DFT results

Crystal  Space group  System  Theory  Result
Sc3NiGa3Si2  P-62m  -  WC  average volume per atom 15.9 Å³/atom
In3AlPAs3  R3m  -1.5% uniaxial strain parallel to [1-100]  hybrid DFT (HSE06)  mean strain normal to the load axis 0.400 %
ThSiSe  I4/mmm  -  HSE12s  electronic DOS in a window of about ±0.2 eV centered on the Fermi energy 0.083 states/eV per atom
Ba3Sr3P3ICl2  Cm  -1.2% isotropic strain within the (001) plane  PET-OMat-S (machine-learned potential)  frequency of the lowest Γ-point optical mode (negative values denote imaginary frequencies) 52.80 cm-1
ZrW2Mo5  I4/mmm  -  EAM (force field)  average volume per atom 16.3 Å³/atom
MnCoNi3  Cm  -  DFT-PBEsol  enthalpy of mixing ΔH_mix from the I4/m end members MnNi4 and MnCo4 15.78 meV/atom; Poisson's ratio (Voigt–Reuss–Hill average) 0.278; polycrystalline longitudinal sound velocity 6.008 km/s; polycrystalline transverse sound velocity 3.329 km/s; Debye temperature ΘD from the average sound velocity 500.5 K
Zr3SeS5  R3  -0.5% isotropic strain within the (0001) plane  HSE06+D3  average volume per atom 23.5 Å³/atom
Ir2In2B  Immm  at 3 GPa  hybrid DFT (HSE06)  electronic DOS in a window of about ±0.2 eV centered on the Fermi energy 0.265 states/eV per atom
Mg2NiN2  C2/m  +1.5% isotropic strain within the (001) plane  DFT (r2SCAN)  electronic DOS in a window of about ±0.2 eV centered on the Fermi energy 0.125 states/eV per atom; energy difference ΔE with respect to the unstrained lattice 4.146 meV/atom; average of the two in-plane principal stresses (tension taken as positive) 3.611 GPa
barium calcium tungstate  C2/m  -2% uniaxial strain parallel to [001]  DFT-PBEsol  frequency of the lowest Γ-point optical mode (negative values denote imaginary frequencies) -40.43 cm-1; mean high-frequency relative permittivity 4.594; static refractive index n(0) averaged over directions 2.143
YRu2Zn2C  P4/mmm  -  hybrid DFT (HSE06)  average volume per atom 14.9 Å³/atom
Zn2SnGe2O8  C2/m  -  MACE-MPA-0+D3(BJ) (machine-learned potential)  G_VRH 36.88 GPa; VRH Young's modulus 101.5 GPa; Γ-point frequency of the computational cell's topmost phonon branch 675.8 cm-1; Poisson's ratio (Voigt–Reuss–Hill average) 0.376; polycrystalline longitudinal sound velocity 5.602 km/s; polycrystalline transverse sound velocity 2.498 km/s
Mg2PbSiSb4  I-4  +1.6% isotropic strain within the (001) plane  HSE12  average volume per atom 33.2 Å³/atom
SrCa2Te3  P-3m1  -  DFT (LDA)  hole effective mass (harmonic mean over directions) 0.276 m_e
lithium strontium orthosilicate  I-42m  -  DFT (r2SCAN)  formation energy from the elements -2.93 eV/atom
BaCa2LaCu  P4/mmm  -  DFT-PBEsol  second-order elastic constant C33 51.81 GPa; second-order elastic constant C44 13.99 GPa; intraband plasma frequency ωp (isotropic average) 2.374 eV; in-plane Drude plasma frequency 2.181 eV; Drude plasma energy ħω_p along the c axis 2.719 eV; direction-averaged ρλ 23.63 10⁻¹⁶ Ω m²